Computed values

Formula; Space group; System; Theory; Remark; Result
the reaction WCl6(g) + B2H6(g) → W(s) + 2 BCl3(g) + 3 H2(g); -; -; ωB97M(2) with measured sublimation enthalpies; the same calculation in ωB97M-V missed its lab check; reaction enthalpy at 298 K -2.57 eV
bare (0001)-oriented Ru; -; band of the symmetric C-H stretch of CH3 bonded to three Ru (2 modes per cell) at the reacting site before the step AlMe2* → AlMe* + Me* (earlier: AlMe3 monomer dissociates at its bond to Me), 1.0 nm² cell; r²SCAN+rVV10; "one Me had left the Al atom beforehand, which the equation doesn't show; other bonds also changed, which the equation doesn't show"; "mean length of the bonds involved in the stretch 1.117 Å; bond-parallel Cartesian force constant k∥ between the two bonded atoms 24.5 eV/Å²"
4H-CSi; P63mc; Sc at the Si position neighboring vanadium at the Si position, on the quasi-cubic site of Si and the quasi-cubic site of Si, net spin 1 μB at charge +1 and 0 μB at charge 0, in a metastable form at charge 0; DFT-HSE06; such values missed their lab check; photoluminescence linewidth at 0 K for recombination of a conduction-band electron with the defect in charge state +1 0.41 eV
β-Si3N4(0001) with NH2 and NH coverages of 6.0 and 6.0 nm⁻²; -; "band of the twist of NH2 bonded to Hf and Si (mixed with the rock of NH2 bonded to Hf and Si; the lower in wavenumber of 2 such; 2 modes per cell) at the reacting site after the step N-HfCl3* + N2H4 → N-HfCl2(NHNH2)* + HCl (earlier: HfCl4 binds at N-H and loses Cl as HCl), 1.5 nm² cell"; r²SCAN+rVV10; the product may have lower forms; share of the assigned vibration in the band 57 %